PBEsol run on NaCl-type dysprosium arsenide finished: density = 8.37 g/cm³, states at Fermi level = 0.12 per eV per atom
r²SCAN run on La4Ir2Sn3Ge2 (space group C2/m, no. 12) finished: formation energy = -0.85 eV per atom
r2SCAN+rVV10 run on (12-1) TlSb3S5 surface (space group P21/c, no. 14) finished: surface energy = 0.30 J/m²
r2SCAN+rVV10 run on TlLaGa4I8 (space group I-4, no. 82) finished: change of the mean refractive index with pressure = 124.46 10⁻³ per GPa, largest stress-optic coefficient = 98.1 per TPa, largest acousto-optic figure of merit for longitudinal sound = 835.17 10⁻¹⁵ s³/kg, largest Brillouin figure n⁷p²/ρv = 5823 10⁻⁹ m² s/kg
r2SCAN+rVV10 run on K3NaSn4S6 (space group Cm) finished: formation energy = -0.93 eV per atom
r2SCAN, for the best-conducting or the mean polarisation run on Ba2Th3N4 (space group P-3m1, no. 164) finished: energy of the lowest plasmon for the best-conducting or the mean polarisation = 2.18 eV
r²SCAN run on HfTi2Cu (space group P4/mmm, no. 123) finished: largest atomic moment = 0.81 μB, magnetisation = 0.00 T, size of the spin polarisation at Fermi level = 0.00 %, lead of parallel spins over the best other order = -21 meV per magnetic atom
Boltzmann equation in PET-MAD, on a structure that the potential relaxed and DFT didn't run on YAM (YAM), temperature: 300 finished: mean lattice thermal conductivity at 300 K by the Boltzmann equation in a learned potential = 2.35 W/(m K), lattice thermal conductivity in its best direction at 300 K by the Boltzmann equation in a learned potential = 2.91 W/(m K), lattice thermal conductivity in its worst direction at 300 K by the Boltzmann equation in a learned potential = 2.03 W/(m K), ratio of the best direction's lattice thermal conductivity to the worst's at 300 K by the Boltzmann equation in a learned potential = 1.44, mean lattice thermal conductivity with one isotope of each element at 300 K by the Boltzmann equation in a learned potential = 2.35 W/(m K), mean width of the phonons, as a share of their frequency, at 300 K by the Boltzmann equation in a learned potential = 2.74 %
HSE06 run on MnGe7O16 (space group Immm, no. 71) finished: largest atomic moment = 2.59 μB, magnetisation = 0.00 T, lead of parallel spins over the best other order = -2 meV per magnetic atom
r²SCAN run on (110) Si4C3 surface (space group I213, no. 199) (remark: may be polar) finished: surface energy = 2.20 J/m²
r²SCAN run on Ni2GeO4 (space group Fd-3m) finished: theoretical least direct gap = 2.36 eV
r²SCAN run on HfTi4B4C3 (space group P-3m1, no. 164) finished: resistivity at 300 K of a square wire 8 nm wide in r2SCAN = 38.0 μΩ cm
r²SCAN run on Bi2SnS4 (space group Pnma, no. 62) finished: magnetic moment = 0.00 μB per atom
r²SCAN run on Pb6SiO8 (space group P63mc) finished: magnetic moment = 0.00 μB per atom
HSE06 run on Cs4Mg3Br2Cl8 (space group Cmce, no. 64) finished: theoretical least direct gap = 5.97 eV, theoretical band gap with spin-orbit coupling = 5.86 eV
HSE06 run on PbGe3Te4 (space group R3m, no. 160) finished: theoretical band gap = 0.87 eV